r²SCAN gives orthorhombic Zn6Mg2Cs2As5P (space group Fmm2) a formation energy of -0.52 eV/atom.